polar orthorhombic (Pca21) HfO2 with Ca on 3.12% of the cation sites and compensating vacancies on 1.56% of the O sites, (111) film at -1% biaxial strain, one quasi-random Hf31CaO63 cell by r2SCAN+rVV10 → mean Born charge of calcium 2.56 e, mean Born charge of hafnium 5.17 e, mean Born charge of oxygen -2.59 e
tetragonal P42/nmc HfO$_2$ with Ca substituting 6.25% of the cation sites and charge-compensating vacancies on 3.12% of the O sites, epitaxial constraint: polar phase (111), biaxial strain +2%, orientation of lowest energy for this phase, 1 SQS, Hf$_{30}$Ca$_2$O$_{62}$ by r2SCAN+rVV10 (remark: the tetragonal cell is distorted, and is tetragonal only on average) → mean Born charge of calcium 2.50 e, mean Born charge of hafnium 5.16 e, mean Born charge of oxygen -2.58 e
tetragonal (P42/nmc) ZrO2 with Ca on 3.12% of the cation sites and compensating vacancies on 1.56% of the O sites, clamped to the polar phase's (111) plane at -3% biaxial strain, in its own lowest orientation, one quasi-random Zr31CaO63 cell by r2SCAN+rVV10 (remark: the tetragonal cell is distorted, and is tetragonal only on average) → mean Born charge of calcium 2.56 e, mean Born charge of zirconium 5.26 e, mean Born charge of oxygen -2.63 e
Ca/Ti co-substituted wurtzite Al$_{0.67}$Sc$_{0.33}$N with cation-site fractions of 4.17% Ca and 4.17% Ti, fully relaxed Al$_{28}$Sc$_{16}$Ti$_2$Ca$_2$N$_{48}$ supercell, one special quasi-random structure by r2SCAN+rVV10 → mean Born effective charge of calcium at right angles to the c axis 2.13 e, mean Z*$_{zz}$ of Ca (z ∥ c) 2.11 e, mean Born effective charge of nitrogen at right angles to the c axis -2.80 e, mean Z*$_{zz}$ of N (z ∥ c) -2.97 e